Computed values

the gas-phase silylation TaH3Cp2 + SiH4 → TaH3(SiH3)Cp + CpH by ωB97X-D3(BJ) => distance between the Ta and C atoms of the reacting bond in the first reactant 2.38 Å, Mayer bond order in reactant 1 of the Ta–C bond involved in the reaction 2.00, first reactant's Hirshfeld charge on tantalum 0.25 e, second reactant's reacting H–Si bond length 1.48 Å, second-reactant Mayer bond order for the H–Si bond that undergoes reaction 0.96
gas-phase reaction Ta(CH3)Cl2I2 + HI → TaCl2I3 + CH4 by ωB97X-D3(BJ) => distance between the Ta and C atoms of the reacting bond in the first reactant 2.13 Å, Mayer bond order in reactant 1 of the Ta–C bond involved in the reaction 1.12, first reactant's Hirshfeld charge on tantalum 0.51 e, second reactant's reacting H–I bond length 1.61 Å, second-reactant Mayer bond order for the H–I bond that undergoes reaction 0.99